{"compound": "c-indium(III) oxide", "system": "Zn_In-N_O, charge +3, spin 1/2, on the In site with 6 O at a mean 2.19 Å, about C1 symmetry, nucleus: In with 6 O at 2.11 to 2.36 Å, 3.43 Å from the atom with the most spin", "method": "DD-PBE0 on HSE06 geometries", "remark": "the isotropic part lacks core polarization", "¹¹⁵In isotropic hyperfine constant [MHz]": 34.5, "b(¹¹⁵In) (A∥ = a + 2b) [MHz]": 3.94}
{"compound": "ZB indium(III) phosphide", "system": "V_In-Se_P, charge -1, spin 1/2, about Cs symmetry, nucleus: In with 4 P at 2.54 to 2.57 Å, 2.55 Å from the atom with the most spin, mean of 2 alike", "method": "PBEsol on HSE06 geometries", "remark": "the isotropic part lacks core polarization", "¹¹⁵In isotropic hyperfine constant [MHz]": -70.2, "b(¹¹⁵In) (A∥ = a + 2b) [MHz]": -1.70}